Simulation summary

AlInN$_{4}$Sc$_{2}$ in #65, calcium at the scandium position (CaSc), 1 in 8
functional: DFT (PBEsol)
calculated largest gap near E$_{F}$: 1.094 eV
calculated HOMO-LUMO gap: 0.000 eV

Ga$_{5}$IrZr$_{3}$ in #157, neutral vacant zirconium site (VZr), 27-atom cell, from the pure elements
functional: HSE06 hybrid DFT
remark: doubtful: it includes the strain energy of another functional's geometry
ΔE$_{f}$: 2.67 eV

MnTa$_{3}$(110) slab in #123, 8.8 Å film
functional: HSE06 hybrid DFT
mean density of states in a window of roughly ±0.2 eV centred on E$_{F}$: 0.715 states/eV per atom

AlGaIn2NP3 in Cm, monoclinic
functional: r2SCAN meta-GGA
calculated band gap: 0.00 eV